Calculated properties

## Se for Ge in the film (site 1, with 5 Ti and 1 Si as neighbours) at a contact of amorphous Ti0.50(Si,Ge)0.50 on Si0.5Ge0.5, sample 10
PET-MAD (a learned potential, unrelaxed) results
impurity segregation energy from the bulk: -2.89 eV

## B for Si in plane 3 (site 1, with 4 Si as neighbours) at a contact of amorphous Ti0.33Si0.67 on Si, sample 3
r²SCAN (our DFT code, unrelaxed) results
impurity segregation energy from the bulk: -0.303 eV
Φ_Bn shift: 0.712 eV

## C_Si in the film at the a-Ni₀.₅₀Si₀.₅₀/Si interface (sample 3, site 2, neighbors: 3 Ni, 2 Si)
r²SCAN (VASP, relaxed, force limit: 0.015) results
impurity segregation energy from the bulk: 0.228 eV
Φ_Bn shift: -0.115 eV
ΔV (doped − undoped): -8.85 Å^3

## As for Si in plane 3 (site 1, with 4 Si as neighbours) at a contact of amorphous Ti0.33Si0.67 on Si, sample 3
PET-MAD (a learned potential, unrelaxed) results
impurity segregation energy from the bulk: -0.111 eV

## Sn at film void site 1 (neighbors Ti ×1, Si ×8) in a-Ti₀.₅₀Si₀.₅₀/Si contact stack sample #1
HSE06+SOC results
impurity segregation energy from the bulk: 0.00125 eV
Φ_Bn shift: -0.00238 eV

## Ga dopant occupying the Ge position at site 1, next to 1 Ti and 4 Ge, within amorphous Ti₀.₃₃(Si,Ge)0.67 in contact with Si₀.₅Ge₀.₅ (sample 2)
PET-MAD (a learned potential, unrelaxed) results
impurity segregation energy from the bulk: -0.177 eV

## S-on-Ge defect in atomic layer 4 (site 5, next to 1 Ge and 3 Si atoms) of the Si₀.₅Ge₀.₅/amorphous Ti₀.₅₀(Si,Ge)0.50 junction, wide sample 3
PET-MAD (a learned potential, unrelaxed) results
impurity segregation energy from the bulk: -0.465 eV

## Sn for Si in plane 1 (site 2, with 1 Ti, 1 Ge and 3 Si as neighbours) at a contact of amorphous Ti0.50(Si,Ge)0.50 on Si0.5Ge0.5, wide sample 9
PET-MAD (a learned potential, unrelaxed) results
impurity segregation energy from the bulk: -0.42 eV

## a-Ti₀.₃₃Si₀.₆₇/Si (contact sample 2, dopant: Ga_Si, plane 3, site 1, NN: 4 Si)
r²SCAN (VASP, relaxed) results
impurity segregation energy from the bulk: -0.366 eV
Φ_Bn shift: 0.439 eV
ΔV (doped − undoped): -1.76 Å^3

## P_Si at the a-Ti₀.₅₀(Si,Ge)0.50/Si₀.₅Ge₀.₅ contact (sample 1, plane 1, site 3, neighbors: 1 Ti, 1 Ge, 2 Si)
r²SCAN (VASP, relaxed) results
impurity segregation energy from the bulk: -0.943 eV
Φ_Bn shift: -0.295 eV
ΔV (doped − undoped): -0.751 Å^3

## Ga for Si in plane 1 (site 1, with 2 Pt and 2 Si as neighbours) at a contact of amorphous Pt0.50Si0.50 on Si, sample 2
r²SCAN (VASP, relaxed) results
impurity segregation energy from the bulk: -0.742 eV
Φ_Bn shift: 0.043 eV
ΔV (doped − undoped): -0.866 Å^3

## Si₀.₅Ge₀.₅ contacted by amorphous Ti₀.₆₂(Si,Ge)0.38 (sample 1) with B in place of Ge at site 3 of plane 2 (neighboring atoms: 2 Ge, 2 Si)
r²SCAN (VASP, relaxed) results
impurity segregation energy from the bulk: 0.439 eV
Φ_Bn shift: 0.321 eV
ΔV (doped − undoped): -11.5 Å^3

## Sb_Ge in plane 2 of a-Ti₀.₅₀(Si,Ge)0.50/Si₀.₅Ge₀.₅ contact sample 15 (site 4, neighbours: 4 Ge)
r²SCAN (VASP, relaxed, force limit: 0.01, spin orbit: False) results
impurity segregation energy from the bulk: -0.969 eV
Φ_Bn shift: -0.570 eV
ΔV (doped − undoped): 6.42 Å^3

## sample 13 of the S-doped a-Ti₀.₅₀Si₀.₅₀/Si contact (dopant on Si site 12 of the film, coordination shell of 7 Ti)
r²SCAN (VASP, relaxed, k points: 4) results
impurity segregation energy from the bulk: -2.81 eV
Φ_Bn shift: 0.00842 eV
ΔV (doped − undoped): 0.412 Å^3

## As dopant occupying the Ge position at site 8, next to 6 Ti and 1 Ge, within amorphous Ti₀.₅₀(Si,Ge)0.50 in contact with Si₀.₅Ge₀.₅ (sample 9)
HSE06+SOC results
impurity segregation energy from the bulk: -1.54 eV
Φ_Bn shift: 0.0444 eV

## In for Si in plane 4 (site 1, with 4 Si as neighbours) at a contact of amorphous Ti0.50Si0.50 on Si, sample 11
HSE06 (our DFT code, unrelaxed) results
impurity segregation energy from the bulk: -0.94 eV
Φ_Bn shift: 0.653 eV